Computed values

| crystal | space group | case | method | remark | substitution energy [eV] |
|---|---|---|---|---|---|
| trigonal Al2CuNiCo | P3m1 | gold dopant on a copper site, substitution level 1/6 | PET-OMAD-S (machine-learned potential) | - | -0.40 |
| hexagonal BiIn4AuNi6 | P-6m2 | tin dopant on an indium site (site 2 of 3), substitution level 1/12 | DFT (PBEsol) | - | -0.22 |
| hexagonal Al3N2As | P63mc | magnesium dopant on an aluminum site (next to 4 N), substitution level 1/24 | r2SCAN meta-GGA | - | -0.99 |
| wurtzite CdS | - | zirconium dopant on a cadmium site, substitution level 1/18 | DFT-LDA | doubtful: it includes the strain energy of another functional's geometry | 0.16 |
| monoclinic Hg3SSe2 | Cc | indium dopant on a mercury site (site 3 of 3), substitution level 1/18 | DFT (PBEsol) | doubtful | -0.42 |
| monoclinic Sn5Ge5Si2 | Pm | aluminum dopant on a germanium site (next to 2 Ge and 2 Sn), substitution level 1/10 | PET-OMAD-S (machine-learned potential) | - | 0.11 |
| GaAl4PAs4 | P1 | S substituting for As (site 4 of 4), 1 in 12 | DFT-LDA | doubtful: it includes the strain energy of another functional's geometry | -0.11 |
| CdZn2Te3 | Cc | Hg substituting for Cd, 1 in 6 | HSE06 hybrid DFT | doubtful: it includes the strain energy of another functional's geometry | 0.62 |
| In5Al3P3As5 | Pm | Te substituting for As (site 5 of 5), 1 in 10 | DFT-LDA | doubtful: it includes the strain energy of another functional's geometry | 0.82 |
| monoclinic Bi2SrO4 | C2/m | sulfur dopant on an oxygen site (site 2 of 4), substitution level 1/16 | SevenNet-l3i5 (machine-learned potential) | doubtful: it includes the strain energy of another functional's geometry | 1.48 |
| V4O3F5 | Imm2 | Ti substituting for V (next to 3 F and 3 O), 1 in 12 | DFT (PBEsol) | - | -1.65 |
| rhombohedral TiMgF6 | R-3 | zirconium dopant on a titanium site, substitution level 1/4 | PET-OMat-S (machine-learned potential) | - | -1.72 |
| rhombohedral Ga5Zn3 | R-3m | silver dopant on a zinc site, substitution level 1/12 | r2SCAN meta-GGA | - | -0.07 |
| orthorhombic CuScBaSe3 | Cmcm | bromine dopant on a selenium site (4-fold site), substitution level 1/18 | DFT (PBEsol) | - | 0.58 |
| tetragonal Pd5ScSi | P4/mmm | lead dopant on a silicon site, substitution level 1/4 | r2SCAN meta-GGA | - | 2.59 |
| rhombohedral GaSc3O6 | R-3 | zinc dopant on a gallium site (site 1 of 2), substitution level 1/4 | PET-OMat-S (machine-learned potential) | - | 2.28 |